Simulation summary

With DFT-r2SCAN, we obtain for Os impurity in PtAl2 (platinum dialuminide) in Fm-3m (rich limits set by the pure elements or spontaneous vacancies, ignoring other compounds) (remark: this method missed its lab check) a Pt-rich equilibrium activation enthalpy of diffusion via V_Al, with its most stable site as the zero of energy of 2.75 eV and an equilibrium Ea for Al-vacancy-assisted diffusion from the ground-state site, Al-rich of 7.54 eV. Calculations on gaseous MoCp2Cl (name: chlorobis(cyclopentadienyl)molybdenum) with binary-encounter-Bethe (BEB) theory on G0W0 levels//ωB97X-D3(BJ) (remark: not checked against measurements) yield a total electron impact ionisation cross-section at 50 eV of 33.8 Å², a total electron impact ionisation cross-section at 70 eV of 35.0 Å², a total electron impact ionisation cross-section at 100 eV of 33.5 Å², a total electron impact ionisation cross-section at 200 eV of 26.1 Å², a total electron impact ionisation cross-section at 500 eV of 15.1 Å² and a total electron impact ionisation cross-section at 1000 eV of 9.10 Å². With DFT-r2SCAN, we obtain for an O vacancy with 2 N in place of 2 O beside it near the interface of amorphous Al2O3 on amorphous InGaZnO4 (6.4 Å into the amorphous InGaZnO4 from interface 1) (remark: one site in one model; the glass itself may hold the carrier; a nearby site is lower; a lower state of another sort isn't counted; includes a wider rearrangement of the stack; an unsure charge correction; the same calculation in HSE06 missed its lab check) a (+6/+5) charge transition level above the VBM of amorphous InGaZnO4 of 0.21 eV. Calculations on a surface In atom (bonded to 3 As, and to N of the adsorbate; 0.2 Å below the adsorbate-free surface's top heavy atom) beside the adsorbed product of the step SiMe3(NMe2) → SiMe3* + NMe2* on bare (110) face of InAs (coverage 0.64 per nm²) with r2SCAN ΔSCF on r2SCAN+rVV10 geometries (remark: its lab check passed, but had no case like this; the product may have lower forms) yield a ΔBE(In 3d5/2) vs. the substrate peak of -0.37 eV, an In 3d5/2 initial-state shift vs. the substrate line of -0.62 eV and an In 3d5/2 XPS shift due to final-state effects, measured from the substrate's own peak of 0.25 eV. With rev-vdW-DF2, we obtain for the band of the antisymmetric deformation of CH3 bonded to O (6 modes per cell) at the reacting site after the step Si-H* + Hf(OMe)4 → Si-Hf(OMe)3* + MeOH on dimerized Si(100) slab (2×1 reconstruction, one terminal H per dimer atom) (1.2 nm² cell) (remark: not checked against measurements; the product may have lower forms) an infrared intensity per cell for polarization perpendicular to the surface of 11 km/mol. Calculations on Bi_Ti substitutional defect in amorphous Ti47N33O20 (mean over sites) with RPBE on r2SCAN geometries (remark: not checked against measurements; a learned potential made the glass; other atoms move most in some hops; some hops don't start from their lowest state; only 2 sites gave a value; sites were chosen for an easy hop of the host's atom) yield a barrier to jump into a neighbouring Ti vacancy of 0.25 eV. Calculations on an extra S atom in amorphous Ti42Si8N50 (mean over cells, no tunneling) with RPBE + harmonic transition-state theory on rescaled r2SCAN geometries and vibrations (remark: not checked against measurements; the glass itself settled at a site, which makes this unsure; a most stable site has a host atom moved to another place, and a lower one may have been missed; mostly host atoms move at a saddle, so the prefactor is poor; a cell of the glass isn't fully settled; the settled glass's own saddles weren't calculated, which makes the barrier unsure; a site's energy may be too low, if the glass itself settled; for H in metallic glasses such barriers are mostly above the measured ones; a learned potential made the glass; may be off by several orders of magnitude) yield a log10 of the diffusion coefficient in m²/s at 25 °C of -65.9, a log10 of the diffusion coefficient in m²/s at 100 °C of -54.0 and a log10 of the diffusion coefficient in m²/s at 400 °C of -32.9. Calculations on one impact of a neutral 25 eV Ne atom on clean W(110) (incident along the normal, on a line that passes 0.87 Å from W at the top and 0.84 Å from W 2.1 Å below the top, slab at 0 K, depths below the host's highest atom, negative above it) with r2SCAN molecular dynamics (remark: one trajectory, not a mean) yield a ΔE_pot(t = 107.9 fs) of 4.30 eV and a ΔE_pot(t = 233.9 fs) of 3.01 eV.